Calculated properties

formula & space group & method & cell volume per atom [Å3/atom] \\
\hline
Al4 As4 In3 P3 & #160 & r²SCAN & 24.0 \\